{"formula": "Ba2Lu2O5", "sg": "P4/mmm", "case": "+3% biaxial strain in the (001) plane, other dimensions held", "xc": "r²SCAN+D4", "theoretical smallest valence-to-conduction band gap at the same k-point [eV]": 2.409}
{"formula": "Pb4S2SeTe", "sg": "P4mm, no. 99", "xc": "PBEsol", "theoretical smallest valence-to-conduction band gap at the same k-point [eV]": 0.440}